| formula | symmetry | functional | result |
|---|---|---|---|
| Ti<sub>3</sub>Co<sub>2</sub>Cu | P-3m1 | r²SCAN | single-crystal elastic constant C13 88.57 GPa; single-crystal elastic constant C33 275.3 GPa; single-crystal elastic constant C44 61.97 GPa; largest atomic spin magnetic moment 1.485 μB; polycrystalline Poisson's ratio ν (Hill average) 0.300; speed of sound (longitudinal, polycrystalline) 6.084 km s⁻¹ |
| Ti<sub>2</sub>CoAl<sub>3</sub> | P6<sub>3</sub>/mmc | GGA-PBEsol | single-crystal elastic constant C13 80.95 GPa; single-crystal elastic constant C33 269.7 GPa; single-crystal elastic constant C44 108.2 GPa; largest atomic spin magnetic moment 0.525 μB; polycrystalline Poisson's ratio ν (Hill average) 0.209 |